Simulation summary

[optB88-vdW//rev-vdW-DF2] atomic oxygen adsorbed on iridium (211) with oxygen preadsorbed at 7.7 atoms/nm², 1.82 nm² surface supercell (remark: the same calculation in rev-vdW-DF2 missed its lab check on clean surfaces; the clean surface's cell may differ in width): change in adsorption energy from the clean surface (positive if weaker) = 1.28 eV